First-principles data

ScHf3C2S2 (#156) / r2SCAN+D3(BJ)-ATM+SOC / calculated band gap: 0.00 eV
AgBiW2O8 (C2/m) / DFT-PBEsol / calculated band gap: 2.47 eV
CuCdGaS3(010) (#8), 3.8 Å thick / DFT (LDA) / calculated band gap: 1.63 eV
NaBeP (#129) / hybrid DFT (HSE06) / calculated band gap: 2.22 eV
HfTi2C2N(11-20) (#156), 7.8 Å thick / DFT (r2SCAN) / calculated band gap: 0.00 eV
Hf6In2N (#164) / hybrid DFT (HSE06) / calculated band gap: 0.00 eV
Sr2Ga3(001) (#63), 6.5 Å thick / hybrid DFT (HSE06) / calculated band gap: 0.00 eV
Ti2NbIn (P4/mmm) / WC / calculated band gap: 0.00 eV
Li4OBr2 (#69) / DFT (LDA) / calculated band gap: 4.84 eV
Ir4Mg2CdSi (Fmm2) / DFT (r2SCAN) / calculated band gap: 0.00 eV
BeCd2ZnTe4 (#8) / DFT (r2SCAN) / calculated band gap: 1.50 eV
ordered Hg0.2Zn0.8Te(100) (#44), 4.3 Å thick / DFT (r2SCAN) / calculated band gap: 2.29 eV